Q: What does DFT (r2SCAN) give for an O atom (bonded to 2 In and 1 Ga; 3.70 Å from the defect) at interstitial H (charge -1; as a hydroxyl; nearest metals Zn at 2.3 Å, Zn at 2.6 Å, In at 2.9 Å, In at 3.0 Å and In at 3.3 Å) in low-density amorphous InGaZnO4 (5.24 g/cm³) (remark: such values missed their lab check; a learned potential made the glass; metals trap two of the electrons, and in HSE06 such forms are almost never as stable as charge +1)?
A: The ¹⁷O quadrupole coupling constant (C_Q) is 4.62 MHz and the quadrupolar asymmetry parameter η_Q is 0.87.